DFT results

DFT (r2SCAN) run on ordered OsGe₀.₂₅Si₀.₇₅ (No. 146), (32̄1̄2)-oriented surface (remark: may be polar) finished: γ_surf = 2.35 J m-2
DFT (r2SCAN) run on MnNi (No. 11) finished: net magnetic moment μ = 0.00 μB per atom